First-principles data

orthorhombic BaCaHf₂O₆ (Pmc2₁) by r2SCAN -> formation energy -3.61 eV/atom